TiSiC2 (P3m1, trigonal), at 12 gigapascals / DFT (PBE) / volume change: -5.726 %
HfZrCN (P4/mmm, tetragonal), at 4.5 gigapascals / DFT (PBEsol) / volume change: -1.651 %
HfWVC3 (P-3m1, trigonal), at 15 gigapascals / DFT (PBE) / volume change: -4.519 %
CaSn2ZnSe4 (P4mm, tetragonal), at 1 gigapascals / rev-vdW-DF2 / volume change: -2.805 %
WReO6 (P4/mmm, tetragonal), at 8 gigapascals / DFT (PBEsol) / volume change: -2.930 %
ZnGeNAs (P3m1), at 2.5 GPa / DFT (PBE) / volume change: -2.978 %
Ag2Ni3SbO8 (R-3m, rhombohedral), at 8 gigapascals / DFT (PBEsol) / volume change: -4.596 %
Pb2Si3C3Sn2 (R3m, rhombohedral), at 4 gigapascals / DFT-LDA / volume change: -4.814 %
RbTe2Se6 (R-3m, rhombohedral), at 1 gigapascals / r2SCAN meta-GGA / volume change: -3.891 %
WTi3Se5Te3 (P3m1, trigonal), at 0.5 gigapascals / rVV10 / volume change: -1.339 %
TiWN2 (R-3m), at 3 GPa / DFT (PBEsol) / volume change: -0.832 %
MoReSe4 (P-6m2, hexagonal), at 1.5 gigapascals / rev-vdW-DF2 / volume change: -3.386 %
CoPt2NiSi2 (R3m, rhombohedral), at 3 gigapascals / r2SCAN meta-GGA / volume change: -1.492 %
Ga4PBi2Sb (I-42m), at 2 GPa / DFT (PBEsol) / volume change: -3.472 %
LaScO3 (I4/mcm), at 7.5 GPa / DFT (PBEsol) / volume change: -4.042 %
ScGaO3 (R3c, rhombohedral), at 5 gigapascals / DFT (PBE) / volume change: -2.759 %
SnZnTe2 (R-3m, rhombohedral), at 3 gigapascals / DFT (PBEsol) / volume change: -4.821 %
Sn3Si4C3Ge4 (R3m, rhombohedral), at 2 gigapascals / r2SCAN+rVV10 / volume change: -2.905 %
AuCu5Sn6 (P-3m1, trigonal), at 4 gigapascals / r2SCAN meta-GGA / volume change: -3.984 %
VWO5 (I4mm, tetragonal), at 2.5 gigapascals / r2SCAN meta-GGA / volume change: -1.735 %
InSbSe3 (R3m, rhombohedral), at 2 gigapascals / DFT (PBEsol) / volume change: -3.111 %
Cd6S3Se2Te (P4/mmm, tetragonal), at 4 gigapascals / DFT (PBE) / volume change: -5.489 %
SnWO5 (I4mm, tetragonal), at 5 gigapascals / DFT (PBEsol) / volume change: -4.327 %
Hf3Ti4N7 (R-3m, rhombohedral), at 4 gigapascals / DFT (PBE) / volume change: -1.447 %